- MgO(100) slab, bare before O was replaced by 2 F at 5.7 per nm², recoil ejection of MgF from the surface, outward-normal kick to the whole MgF group incl. shared ligands, 1 Mg-O, 3 Mg-F and 2 F-Mg bonds to the surface, Mg 0.16 Å below the highest atom, 1.41 nm² cell, 0 K, one trajectory, 16.85 eV recoil: r2SCAN molecular dynamics rise of the MgF (at 6.25 fs) 0.540 Å, rise of the MgF (at 12.56 fs) 1.05 Å, rise of the MgF (at 18.97 fs) 1.55 Å, rise of the MgF (at 25.47 fs) 2.01 Å, rise of the MgF (at 33.14 fs) 2.51 Å, rise of the MgF (at 41.96 fs) 3.03 Å
- gaseous ClF3, name: chlorine trifluoride: binary-encounter-Bethe (BEB) theory on G0W0 levels//ωB97X-D3(BJ) (remark: not checked against measurements) total electron-impact ionization cross section at 15 eV 0.123 Å², total electron-impact ionization cross section at 20 eV 0.988 Å², total electron-impact ionization cross section at 30 eV 3.00 Å², total electron-impact ionization cross section at 50 eV 5.26 Å², total electron-impact ionization cross section at 70 eV 6.21 Å², total electron-impact ionization cross section at 100 eV 6.63 Å²
- the reaction NiCp(NO)(g) + 2 SiH4(g) → NiSi2(s) + 1/2 CpH(g) + 5/4 C2H4(g) + NH3(g) + H2O(g): CCSD(T) with measured sublimation enthalpies and rev-vdW-DF2's formation energy of the solid reaction enthalpy at 298 K -4.78 eV
- (0001) face of graphite, one impact of a neutral 80 eV Ar atom, incident perpendicular to a 0 K slab, targeted 0.1 Å from the middle of the widest opening between the top atoms, undeflected path passing 1.32 Å from one top C atom and 1.36 Å from another, depths positive below and negative above the uppermost host atom: r2SCAN molecular dynamics (remark: one trajectory, not a mean) distance from the projectile to its nearest atom (at 0.7 fs) 3.43 Å, distance from the projectile to its nearest atom (at 4 fs) 2.84 Å, distance from the projectile to its nearest atom (at 7.3 fs) 2.29 Å, distance from the projectile to its nearest atom (at 10.8 fs) 1.84 Å, distance from the projectile to its nearest atom (at 13.1 fs) 1.66 Å, distance from the projectile to its nearest atom (at 14.9 fs) 1.60 Å
- monoclinic HfO2(001) after amination, with bridge-bonded NH2 at 3.8 nm⁻² and bridge-bonded OH at 3.8 nm⁻², surface Hf atom (bonded to 5 O and N, and to O of the adsorbate; 1.1 Å below the adsorbate-free surface's top heavy atom) beside intact adsorbed hexafluoroacetylacetone (enol), surface coverage 0.95 nm⁻²: r2SCAN+rVV10 (remark: the surface is metastable, as it has a lower form; at best metastable, as a reacted form is lower; a bond of the surface opens) shortest bond length Hf-O 2.00 Å, longest bond length Hf-O 2.30 Å, bond length Hf-N 2.44 Å, bond length Hf-O (to the adsorbate) 2.16 Å
- aluminum and chlorine co-doped monoclinic ZrO2 (P21/c) with cation-site and anion-site dopant fractions of 3.12% and 1.56% respectively, zero stress, one Zr31AlO63Cl special quasirandom structure (SQS): LDA (remark: not checked against measurements) energy relative to the polar Pca21 phase -37.4 meV per formula unit
- aluminum replacing zirconium paired with a vacancy of oxygen at the 180-degree domain wall on (010) in polar orthorhombic (Pca21) ZrO2, Pbca-type DW (tetragonal-mode reversal, no polar-layer shift), charge state +1, complex at (0, 0, 0) and (-0.25, -0.25, -0.25) of the nonpolar parent, 3-coordinate O site, 54 Å² of DW per complex: r2SCAN+rVV10 (remark: the defect changes its form as the wall passes) shortest bond of Al (at its best place at the wall) 1.83 Å, Bader charge of Al (at its best place at the wall) 2.59 e, shortest bond of Al (in its preferred domain) 1.83 Å, Bader charge of Al (in its preferred domain) 2.59 e
- reaction Rh(acac)(cod)* → Rh(acac)* + cod* on Rh(211) precovered with 7.9 O per nm², 1.78 nm² cell, acac: acetylacetonate, cod: 1,5-cyclooctadiene: harmonic transition-state theory on RPBE//rev-vdW-DF2 (remark: the surface itself rearranges; any barrier to entering the layer is left out; DFT didn't follow the whole path; may be too fast, as any rise to the separated fragments isn't counted) log10 of the reaction probability per collision from the gas (300 °C, if the layer doesn't block it) -22.4
- hexagonal La2O3 [#164], Cu dopant on a La site: DD-RSH-CAM (remark: not converged with the cell's size; less sure for a partly filled d or f shell; r2SCAN misplaces the host's 4f levels; the carriers may be the host's own; a charge may not be stable; the host's gap may be too wide; this method missed its lab check) transition level above valence band (+4/+3) 1.29 eV, transition level below conduction band (+4/+3) 4.95 eV
- gaseous C2F3Br, name: bromotrifluoroethylene: binary-encounter-Bethe (BEB) theory on G0W0 levels//ωB97X-D3(BJ) (remark: not checked against measurements) total electron-impact ionization cross section at 10 eV 0.00230 Å², total electron-impact ionization cross section at 12 eV 0.226 Å², total electron-impact ionization cross section at 15 eV 1.04 Å², total electron-impact ionization cross section at 20 eV 2.72 Å², total electron-impact ionization cross section at 30 eV 5.88 Å², total electron-impact ionization cross section at 50 eV 9.03 Å²
- cubic AlP [#216], F interstitial at the Al-core 30° Shockley partial dislocation, Burgers vector 1/6⟨112⟩, line along ⟨110⟩, glide plane (111), core structure: glide set, with its core atoms paired along the line, one defect per 15.5 Å of line: HSE06 on r2SCAN geometries (remark: not checked against measurements) most stable charge state (at the core, Fermi level 55% of the way up the gap) -1 e, most stable charge state (in the bulk, Fermi level 55% of the way up the gap) -1 e, transition level above the bulk valence band (+1/-1, in the bulk) 0.67 eV
- GaN(10-10):NH2,H (one NH2 per top Ga, one H per top N) + 2.0 HF nm⁻², lateral cell area of 0.99 nm²: r2SCAN+rVV10 shift of the vacuum level from the unmodified surface (against the potential deep in the slab) 0.24 eV
- c-Si, complex formed by a substitutional Zn dopant and the Cr interstitial, charge -1, spin 5/2, about C3v symmetry, nucleus: Si with 4 Si at 2.36 Å, 4.59 Å from the atom with the most spin, mean of 3 alike: PBEsol on HSE06 geometries (remark: the isotropic part lacks core polarization) isotropic ²⁹Si hyperfine coupling a -4.59 MHz, axial ²⁹Si hyperfine coupling b (A∥ = a + 2b) -0.10 MHz
- luzonite AlGa3As4, Pd dopant on a Ga site, ordered alloy: r2SCAN (remark: this charge state isn't settled) distance from the Pd atom to its nearest neighbour, As (charge 0) 2.41 Å, displacement of the Pd atom from the lattice site (charge 0) 0.24 Å, distance from the Pd atom to its nearest neighbour, As (charge -1) 2.44 Å, displacement of the Pd atom from the lattice site (charge -1) 0.16 Å
- Si-rich a-SiN:H (13% H) containing one added La atom, q = +2, E_F = E_g/2 above the VBM, average of the lowest-energy sites of all cells: r2SCAN (remark: not checked against measurements; the glass is a bond-switching model; charge or spin leaves the guest in some cells) solution energy (against bulk La) -0.06 eV, solution energy (against a free La atom) -3.99 eV
- w-AlN, complex formed by a B dopant on an Al site and interstitial N, charge +1, spin 1, about Cs symmetry, nucleus: Al with 4 N at 1.84 to 1.89 Å, 2.66 Å from the atom with the most spin, mean of 2 alike: HSE06 (remark: the ground state is unsure) quadrupole coupling eQVzz/h of ²⁷Al 12.4 MHz, field-gradient asymmetry η 0.22, net spin on the atom (in its Voronoi cell) 0.028 electrons, net s spin on the atom (in its PAW sphere) 0.006 electrons, net p spin on the atom (in its PAW sphere) 0.013 electrons, net d spin on the atom (in its PAW sphere) 0.009 electrons
- crystalline InGaZnO4 (R3m) at a substitutional Br doping level of 1.4×10²¹/cm³ (O-site fraction 2.78%), Ga and Zn on distinct layers, neutral supercell dopants, site coordinated by 1 Ga + 3 Zn, host r2SCAN lattice constants, m site symmetry, SOC neglected: r2SCAN (remark: not checked against measurements) Fermi level above the conduction band edge (undoped host with as many electrons in jellium) 1.344 eV
- interstitial O near the a-Al2O3/a-In3GaZn2O8 interface, a-Al2O3, 2.2 Å from interface 1, neighbours 1 Al + 1 In + 1 O at q = +2, 2 Al + 1 In at q = -2: HSE06 (remark: one site in one model; one charge is only metastable; the glass itself may hold the carrier; this method missed its lab check; includes rebonding) mass-weighted displacement ΔQ between the charge states (+2/+1) 8.7 amu^½ Å
- the gas-phase ligand exchange ReF6 + Al(C2H5)3 → Re(C2H5)F5 + Al(C2H5)2F: ωB97M-V//ωB97X-D3(BJ) (remark: not checked against measurements; strong spin-orbit coupling is left out) reaction enthalpy at 298 K -132.2 kJ/mol, Gibbs energy of reaction at 100 °C and 1 bar -138.7 kJ/mol, Gibbs energy of reaction at 200 °C and 1 bar -140.5 kJ/mol, Gibbs energy of reaction at 300 °C and 1 bar -142.3 kJ/mol, Gibbs energy of reaction at 400 °C and 1 bar -144.1 kJ/mol
- CH3I adsorbed on Al-terminated Ni2Al3(10-11): RPBE//rev-vdW-DF2 (remark: the same calculation in rev-vdW-DF2 missed its lab check) adsorption energy (negative if bound) -0.20 eV, formation energy (against CH4(g), HI(g) and H2(g)) 0.53 eV
- bare GaAs(110), N atom (in C6H18N3Ti; bonded to 2 C and Ti; one of 2 alike) of the adsorbed product of the step Ti(NMe2)4 → Ti(NMe2)3* + NMe2*, coverage 0.74 per nm²: r2SCAN ΔSCF on r2SCAN+rVV10 geometries (remark: its lab check passed, but had no case like this; the product may have lower forms; less sure, as electrons probably drifted into a level that the hole pulls down) core-level N 1s binding energy (from the vacuum level of the adsorbate-free surface, calibrated to one measured line) 403.46 eV
- argutite (GeO2), Os dopant on a Ge site, charge +1, spin 3/2, about D2h symmetry: HSE06 (remark: the ground state is unsure) net spin on all the Ge atoms 0.06 electrons, net spin on all the O atoms 0.88 electrons, net spin on all the Os atoms 2.06 electrons
- CHCHCHCC* + O* → CCHCHCC* + OH* on Ir(100): harmonic transition-state theory on optB88-vdW//rev-vdW-DF2 (remark: the same calculation in rev-vdW-DF2 missed its lab check on barriers) log10 of the backward rate constant in s⁻¹ (300 °C, per site at unit coverages) 10.5
- amorphous gallium zinc oxide with an atomic Ga:Zn ratio of 1:2, O atom (bonded to 1 Ga and 3 Zn; 2.86 Å from the defect) at an O vacancy holding one H (charge +1; as H on metal; the missing O was bonded to 1 Ga and 3 Zn; nearest metals Ga at 1.8 Å, Zn at 2.0 Å, Zn at 2.3 Å, Zn at 3.1 Å and Ga at 3.4 Å): HSE06 on r2SCAN geometries (remark: such values missed their lab check; a learned potential made the glass; includes a lasting rearrangement of the glass; the sign means little, as η is near 1) quadrupole coupling C_Q of ¹⁷O -2.29 MHz